a learned potential, on slabs that it relaxed and DFT didn't predicts that orthorhombic Ca1 F6 O18 Ta8 [No. 47] has a weighted surface energy ⟨γ⟩ from the Wulff construction (slabs optimised with an ML potential, not with DFT) of 0.76 J/m2, a Wulff area fraction of the main facet family from slabs relaxed with a machine-learning potential but not with DFT of 41 %, a flatness of the Wulff polyhedron based on surface slabs relaxed only with a machine-learned force field of 1.09, an elongation of the Wulff polyhedron based on surface slabs relaxed by a machine-learned force field instead of DFT of 2.16 and a sphericity Ψ of the Wulff construction from slabs optimized with a machine-learned interatomic potential and not with DFT of 0.78.

a learned potential, on slabs that it relaxed and DFT didn't predicts that tetragonal B2 Fe8 Sb1 [No. 89] has a weighted surface energy ⟨γ⟩ from the Wulff construction (slabs optimised with an ML potential, not with DFT) of 1.92 J/m2, a Wulff area fraction of the main facet family from slabs relaxed with a machine-learning potential but not with DFT of 40 %, a flatness of the Wulff polyhedron based on surface slabs relaxed only with a machine-learned force field of 1, an elongation of the Wulff polyhedron based on surface slabs relaxed by a machine-learned force field instead of DFT of 1.01 and a sphericity Ψ of the Wulff construction from slabs optimized with a machine-learned interatomic potential and not with DFT of 0.96.

a learned potential, on slabs that it relaxed and DFT didn't predicts that rhombohedral B6 O12 W1 [No. 148] has a weighted surface energy ⟨γ⟩ from the Wulff construction (slabs optimised with an ML potential, not with DFT) of 0.55 J/m2, a Wulff area fraction of the main facet family from slabs relaxed with a machine-learning potential but not with DFT of 59 %, a flatness of the Wulff polyhedron based on surface slabs relaxed only with a machine-learned force field of 1.24, an elongation of the Wulff polyhedron based on surface slabs relaxed by a machine-learned force field instead of DFT of 1 and a sphericity Ψ of the Wulff construction from slabs optimized with a machine-learned interatomic potential and not with DFT of 0.90.

a learned potential, on slabs that it relaxed and DFT didn't predicts that orthorhombic Ge1 K1 S3 Se1 Tb1 [No. 19] has a weighted surface energy ⟨γ⟩ from the Wulff construction (slabs optimised with an ML potential, not with DFT) of 0.35 J/m2, a Wulff area fraction of the main facet family from slabs relaxed with a machine-learning potential but not with DFT of 42 %, a flatness of the Wulff polyhedron based on surface slabs relaxed only with a machine-learned force field of 1.96, an elongation of the Wulff polyhedron based on surface slabs relaxed by a machine-learned force field instead of DFT of 1.34 and a sphericity Ψ of the Wulff construction from slabs optimized with a machine-learned interatomic potential and not with DFT of 0.82.

a learned potential, on slabs that it relaxed and DFT didn't gives tetragonal Au2 Cs1 Ga4 Ru2 [No. 139] a weighted surface energy ⟨γ⟩ from the Wulff construction (slabs optimised with an ML potential, not with DFT) of 0.76 J/m2, a Wulff area fraction of the main facet family from slabs relaxed with a machine-learning potential but not with DFT of 47 %, a flatness of the Wulff polyhedron based on surface slabs relaxed only with a machine-learned force field of 2.47, an elongation of the Wulff polyhedron based on surface slabs relaxed by a machine-learned force field instead of DFT of 1 and a sphericity Ψ of the Wulff construction from slabs optimized with a machine-learned interatomic potential and not with DFT of 0.83.

a learned potential, on slabs that it relaxed and DFT didn't predicts that pyrite-type ZnSe2 [Pa-3] has a weighted surface energy ⟨γ⟩ from the Wulff construction (slabs optimised with an ML potential, not with DFT) of 0.42 J/m2, a Wulff area fraction of the main facet family from slabs relaxed with a machine-learning potential but not with DFT of 69 %, a flatness of the Wulff polyhedron based on surface slabs relaxed only with a machine-learned force field of 1, an elongation of the Wulff polyhedron based on surface slabs relaxed by a machine-learned force field instead of DFT of 1 and a sphericity Ψ of the Wulff construction from slabs optimized with a machine-learned interatomic potential and not with DFT of 0.88.

a learned potential, on slabs that it relaxed and DFT didn't gives tetragonal Mg2 Ru1 Y2 [No. 139] a weighted surface energy ⟨γ⟩ from the Wulff construction (slabs optimised with an ML potential, not with DFT) of 1.13 J/m2, a Wulff area fraction of the main facet family from slabs relaxed with a machine-learning potential but not with DFT of 30 %, a flatness of the Wulff polyhedron based on surface slabs relaxed only with a machine-learned force field of 1.44, an elongation of the Wulff polyhedron based on surface slabs relaxed by a machine-learned force field instead of DFT of 1 and a sphericity Ψ of the Wulff construction from slabs optimized with a machine-learned interatomic potential and not with DFT of 0.93.

a learned potential, on slabs that it relaxed and DFT didn't predicts that cubic copper(III) fluoride [No. 227] has a weighted surface energy ⟨γ⟩ from the Wulff construction (slabs optimised with an ML potential, not with DFT) of 0.60 J/m2, a Wulff area fraction of the main facet family from slabs relaxed with a machine-learning potential but not with DFT of 37 %, a flatness of the Wulff polyhedron based on surface slabs relaxed only with a machine-learned force field of 1, an elongation of the Wulff polyhedron based on surface slabs relaxed by a machine-learned force field instead of DFT of 1 and a sphericity Ψ of the Wulff construction from slabs optimized with a machine-learned interatomic potential and not with DFT of 0.97.